DFT results

4H-SiC, Cu_C defect, site 2a, first shell 4 × Si at 1.89 Å on average, in the dopant's best-case growth limit, with Cu at -0.1 eV and C at -0.59 eV versus their elemental reference phases / r2SCAN with HSE06 band edges (remark: not checked against measurements) / formation energy at the VBM for charge state +2 2.90 eV / formation energy at the VBM for charge state +1 4.25 eV / formation energy at the VBM for charge state 0 6.12 eV / formation energy at the VBM for charge state -1 8.80 eV / formation energy at the VBM for charge state -2 11.88 eV / formation energy for EF in the middle of the band gap 5.82 eV
alpha-quartz SiO2 (#154), As_O defect, growth conditions chosen to minimise the dopant's formation energy, chemical potentials of -0.09 eV (As) and -4.45 eV (O) referenced to the elements / r2SCAN with HSE06 band edges (remark: not converged with the cell's size; an unsure finite-size correction; not checked against measurements) / formation energy at the VBM for charge state +5 -3.46 eV / formation energy at the VBM for charge state +4 -3.49 eV / formation energy at the VBM for charge state +3 -3.00 eV / formation energy at the VBM for charge state +2 -1.90 eV
rutile GeO2, C_O defect, growth conditions chosen to minimise the dopant's formation energy, chemical potentials of 0 eV (C) and -2.73 eV (O) referenced to the elements / r2SCAN with HSE06 band edges (remark: not checked against measurements) / formation energy at the VBM for charge state 0 4.81 eV / formation energy at the VBM for charge state -1 6.97 eV / formation energy for EF in the middle of the band gap 4.81 eV
sinoite (Si2ON2), Pt_Si defect, growth conditions chosen to minimise the dopant's formation energy, chemical potentials of -0.31 eV (Pt) and -1.69 eV (Si) referenced to the elements / r2SCAN with HSE06 band edges (remark: not converged with the cell's size; not checked against measurements) / formation energy at the VBM for charge state +2 6.45 eV / formation energy at the VBM for charge state +1 6.70 eV / formation energy at the VBM for charge state 0 8.10 eV / formation energy at the VBM for charge state -1 10.69 eV / formation energy at the VBM for charge state -2 14.77 eV / formation energy for EF in the middle of the band gap 7.38 eV
zinc-blende Ge0.5Si0.5, Rh_Si defect, growth conditions chosen to minimise the dopant's formation energy, chemical potentials of -1.72 eV (Rh) and 0 eV (Si) referenced to the elements / r2SCAN with HSE06 band edges (remark: not checked against measurements) / formation energy at the VBM for charge state +1 2.17 eV / formation energy at the VBM for charge state 0 2.60 eV / formation energy at the VBM for charge state -1 3.48 eV / formation energy at the VBM for charge state -2 4.96 eV / formation energy for EF in the middle of the band gap 2.60 eV
Si2CN4 (#41), P_C defect, Δμ_P = -1.09 eV, Δμ_C = 0 eV, relative to the elemental phases / r2SCAN with HSE06 band edges + a polaron self-interaction correction (remark: the host itself is unstable; the chemical potentials are unsure; not converged with the cell's size; not checked against measurements) / formation energy at the VBM for charge state 0 1.72 eV / formation energy for EF in the middle of the band gap 1.72 eV
2H-WS2 (P63/mmc), Bi on S's site, in the growth that favours it most, with chemical potentials relative to the elements of 0 eV for Bi and -1.37 eV for S / r2SCAN+rVV10 with HSE06 band edges (remark: not converged with the cell's size; not checked against measurements) / formation energy at the VBM for charge state 0 1.86 eV / formation energy at the VBM for charge state -1 2.17 eV / formation energy for EF in the middle of the band gap 1.38 eV
rutile SnO2 (P42/mnm), Pd on Sn's site, in the growth that favours it most, with chemical potentials relative to the elements of -0.08 eV for Pd and -3.41 eV for Sn / r2SCAN with HSE06 band edges (remark: not checked against measurements) / formation energy at the VBM for charge state +1 0.47 eV / formation energy at the VBM for charge state 0 1.22 eV / formation energy at the VBM for charge state -1 4.35 eV / formation energy for EF in the middle of the band gap 1.22 eV
alpha-As2Se3, Sn_As defect, Wyckoff 4e, CN = 3 (Se), ⟨d⟩ = 2.42 Å, best-case growth for incorporation, μ − μ(element) = -0.87 eV for Sn and 0 eV for As / r2SCAN+rVV10 with HSE06 band edges (remark: not checked against measurements) / formation energy at the VBM for charge state +1 0.33 eV / formation energy at the VBM for charge state 0 0.95 eV / formation energy at the VBM for charge state -1 1.77 eV / formation energy for EF in the middle of the band gap 0.77 eV
B-Ta2O5, As_i defect, at the chemical-potential limit giving the lowest formation energy, Δμ(As) = 0 eV (elemental reference) / r2SCAN with HSE06 band edges (remark: a lower state may be missing; the defect may not keep this charge in a larger cell; not checked against measurements) / formation energy at the VBM for charge state -2 13.41 eV
rhombohedral MoS2, Te_S defect, site 3a, first shell 3 × Mo at 2.40 Å on average, in the dopant's best-case growth limit, with Te at -0.35 eV and S at -1.38 eV versus their elemental reference phases / r2SCAN+rVV10 with HSE06 band edges (remark: not converged with the cell's size; not checked against measurements) / formation energy at the VBM for charge state 0 0.22 eV / formation energy for EF in the middle of the band gap 0.22 eV
ZnTe (F-43m), Si on Zn's site, in the growth that favours it most, with chemical potentials relative to the elements of 0 eV for Si and -0.91 eV for Zn / r2SCAN+rVV10 with HSE06 band edges (remark: not checked against measurements) / formation energy at the VBM for charge state +2 -0.08 eV / formation energy at the VBM for charge state +1 0.80 eV / formation energy at the VBM for charge state 0 1.87 eV / formation energy at the VBM for charge state -1 4.21 eV / formation energy at the VBM for charge state -2 6.29 eV / formation energy for EF in the middle of the band gap 1.87 eV
h-BN (#194), As_i defect, at the chemical-potential limit giving the lowest formation energy, Δμ(As) = 0 eV (elemental reference) / r2SCAN+rVV10 with HSE06 band edges (remark: a lower state may be missing; an unsure finite-size correction; not checked against measurements) / formation energy at the VBM for charge state +3 2.80 eV / formation energy at the VBM for charge state +2 2.92 eV / formation energy at the VBM for charge state -3 20.13 eV
alpha-SnO (#129), Y_Sn defect, Δμ_Y = 0 eV, Δμ_Sn = 0 eV, relative to the elemental phases / r2SCAN+rVV10 with HSE06 band edges + a hydrogenic model with r2SCAN's band mass (remark: an unsure finite-size correction; not checked against measurements) / formation energy at the VBM for charge state 0 -3.81 eV
ferroelectric LiTaO3 (R3c), Al on Ta's site, in the growth that favours it most, with chemical potentials relative to the elements of -6.71 eV for Al and -8.47 eV for Ta / r2SCAN with HSE06 band edges + a polaron self-interaction correction (remark: not checked against measurements) / formation energy at the VBM for charge state -1 4.90 eV
AlSb (F-43m), W on Al's site, in the growth that favours it most, with chemical potentials relative to the elements of 0 eV for W and -0.48 eV for Al / r2SCAN+rVV10 with HSE06 band edges (remark: not checked against measurements) / formation energy at the VBM for charge state +1 2.94 eV / formation energy at the VBM for charge state 0 3.89 eV / formation energy at the VBM for charge state -1 5.27 eV / formation energy at the VBM for charge state -2 7.33 eV / formation energy at the VBM for charge state -3 9.78 eV / formation energy for EF in the middle of the band gap 3.81 eV
cuprite Cu2O, N_O defect, growth conditions chosen to minimise the dopant's formation energy, chemical potentials of -1.03 eV (N) and -1.57 eV (O) referenced to the elements / r2SCAN with HSE06 band edges (remark: not checked against measurements) / formation energy at the VBM for charge state 0 2.98 eV / formation energy at the VBM for charge state -1 3.22 eV / formation energy for EF in the middle of the band gap 2.21 eV
cubic Y2O3 (#206), Se_O defect, growth conditions chosen to minimise the dopant's formation energy, chemical potentials of -4.2 eV (Se) and -6.46 eV (O) referenced to the elements / r2SCAN with HSE06 band edges + a polaron self-interaction correction (remark: not checked against measurements) / formation energy at the VBM for charge state +1 0.87 eV
trigonal LiNbO3, Ru_i defect, atoms exchanged with reservoirs of the pure elements / HSE06 hybrid DFT (remark: a lower state may be missing; an unsure finite-size correction; a hybrid suits this metal reservoir poorly; not checked against measurements) / formation energy at the VBM for charge state +6 -12.57 eV
monoclinic Ga2O3, C_O defect, 4i site, CN = 3 (Ga), d_avg = 1.87 Å, optimal growth limit for incorporation, with μ_C − μ_C(elemental) = 0 eV and μ_O − μ_O(elemental) = -3.37 eV / r2SCAN with HSE06 band edges (remark: an unsure finite-size correction; not checked against measurements) / formation energy at the VBM for charge state +4 -3.82 eV
ordered Ga0.125Al0.875N (#8), Si_Al defect, ordered alloy, Wyckoff 4b, NN: 4 N, d_avg = 1.89 Å, growth limit of lowest defect formation energy, Δμ(Si) = -1.24 eV, Δμ(Al) = -1.96 eV vs. elements / r2SCAN with HSE06 band edges (remark: not checked against measurements) / formation energy at the VBM for charge state +1 -2.74 eV / formation energy at the VBM for charge state -1 8.18 eV / formation energy for EF in the middle of the band gap -0.13 eV
rutile (TiO2), Cu_i defect, at the chemical-potential limit giving the lowest formation energy, Δμ(Cu) = 0 eV (elemental reference) / r2SCAN with HSE06 band edges + a polaron self-interaction correction (remark: a lower state may be missing; not checked against measurements) / formation energy at the VBM for charge state 0 2.65 eV
2H-MoSe2 (P63/mmc), interstitial F, in the growth that favours it most, with chemical potentials relative to the elements of -2.8 eV for F / r2SCAN+rVV10 with HSE06 band edges + a hydrogenic model with r2SCAN's band mass (remark: a lower state may be missing; not checked against measurements) / formation energy at the VBM for charge state 0 2.10 eV
monoclinic ZrO2 (#14), Ni_i defect, at the chemical-potential limit giving the lowest formation energy, Δμ(Ni) = 0 eV (elemental reference) / r2SCAN with HSE06 band edges (remark: a lower state may be missing; not checked against measurements) / formation energy at the VBM for charge state +3 -4.63 eV / formation energy at the VBM for charge state +2 -3.84 eV / formation energy at the VBM for charge state +1 -1.04 eV / formation energy at the VBM for charge state 0 2.79 eV / formation energy for EF in the middle of the band gap 1.37 eV
zinc-blende GaP (#216), Cu_Ga defect, growth conditions chosen to minimise the dopant's formation energy, chemical potentials of -0.08 eV (Cu) and -0.84 eV (Ga) referenced to the elements / r2SCAN with HSE06 band edges (remark: not checked against measurements) / formation energy at the VBM for charge state 0 1.76 eV / formation energy at the VBM for charge state -1 1.98 eV / formation energy at the VBM for charge state -2 3.00 eV / formation energy for EF in the middle of the band gap 0.74 eV
ZnInGaO4 (#160), Ba_Ga defect, growth conditions chosen to minimise the dopant's formation energy, chemical potentials of -5.24 eV (Ba) and -3.76 eV (Ga) referenced to the elements / r2SCAN with HSE06 band edges (remark: not converged with the cell's size; not checked against measurements) / formation energy at the VBM for charge state +1 5.37 eV / formation energy at the VBM for charge state 0 4.50 eV / formation energy at the VBM for charge state -1 5.82 eV / formation energy for EF in the middle of the band gap 4.31 eV
WO3 (#14), Ti_W defect, growth conditions chosen to minimise the dopant's formation energy, chemical potentials of -7.8 eV (Ti) and -5.96 eV (W) referenced to the elements / r2SCAN with HSE06 band edges (remark: not checked against measurements) / formation energy at the VBM for charge state +2 0.89 eV / formation energy at the VBM for charge state +1 1.77 eV / formation energy at the VBM for charge state -1 4.67 eV / formation energy at the VBM for charge state -2 5.68 eV
GaSb-I, Ta_i defect, at the chemical-potential limit giving the lowest formation energy, Δμ(Ta) = -0.41 eV (elemental reference) / r2SCAN+rVV10 with HSE06 band edges (remark: an unsure finite-size correction; a lower state may be missing; not checked against measurements) / formation energy at the VBM for charge state +2 3.09 eV / formation energy at the VBM for charge state +1 3.54 eV / formation energy at the VBM for charge state 0 4.26 eV / formation energy at the VBM for charge state -1 5.26 eV / formation energy for EF in the middle of the band gap 3.97 eV
zinc-blende ZnSe (F-43m), O on Se's site, in the growth that favours it most, with chemical potentials relative to the elements of -1.58 eV for O and 0 eV for Se / r2SCAN with HSE06 band edges (remark: not checked against measurements) / formation energy at the VBM for charge state 0 1.11 eV / formation energy at the VBM for charge state -1 3.76 eV / formation energy for EF in the middle of the band gap 1.11 eV
HfZrO4 (Cmmm), interstitial N, with the pure elements as reservoirs / HSE06 hybrid DFT (remark: a lower state may be missing; not checked against measurements) / formation energy at the VBM for charge state -1 6.84 eV / formation energy at the VBM for charge state -3 13.77 eV
greenockite (CdS), Cu_Cd defect, growth conditions chosen to minimise the dopant's formation energy, chemical potentials of -0.49 eV (Cu) and -1.5 eV (Cd) referenced to the elements / r2SCAN+rVV10 with HSE06 band edges + a polaron self-interaction correction (remark: not checked against measurements) / formation energy at the VBM for charge state 0 0.50 eV / formation energy for EF in the middle of the band gap 0.50 eV
C-type Sc2O3, Y_Sc defect, 24d Wyckoff site, 6 O neighbors at an average of 2.12 Å, most favourable growth conditions, Δμ_Y = -0.06 eV and Δμ_Sc = -0.01 eV relative to the elemental phases / r2SCAN with HSE06 band edges (remark: not checked against measurements) / formation energy at the VBM for charge state 0 0.38 eV / formation energy for EF in the middle of the band gap 0.38 eV